DFT results

| Formula | Space group | Case | Functional | Remark | Result |
|---|---|---|---|---|---|
| CrB-type NbB | Cmcm | - | r²SCAN | not checked against measurements | specific Sharvin conductance, (111) plane 0.506 ×10¹⁵ S/m²; orientation-averaged ballistic conductance per unit area 0.524 ×10¹⁵ S/m² |
| Cu(111) (clean surface) | - | reaction Mo(NtBu)2(NMe2)2 → Mo(NtBu)2(NMe2)* + NMe2* (Mo(NtBu)2(NMe2)2 = bis(tert-butylimido)bis(dimethylamido)molybdenum), cell footprint 1.48 nm² | r²SCAN+rVV10 | not checked against measurements | ΔE_rxn (separated reactants → adsorbed products, surface annealed) -2.28 eV |
| the reaction Ti(NH)Cl2* → TiNCl2* + H* on N/Ti-terminated TiN(100) | - | - | r²SCAN+rVV10//rev-vdW-DF2 | the same calculation in rev-vdW-DF2 missed its lab check | forward barrier E_a,fwd, referenced to the adsorbed reactant 1.22 eV |
| amorphous InGaZnO_x (In/Ga/Zn molar ratio 5/1/3) | - | O atom (bonded to 2 In and 2 Zn; 3.40 Å from the defect) at an O vacancy (charge 0; the missing O was bonded to 3 In and 1 Zn; nearest metals In at 1.7 Å, In at 1.8 Å, In at 2.7 Å, Zn at 2.7 Å and In at 3.6 Å) | LAK on r²SCAN geometries | such values missed their lab check; a learned potential made the glass | electric quadrupole coupling constant C_Q of the O-17 nucleus -1.83 MHz |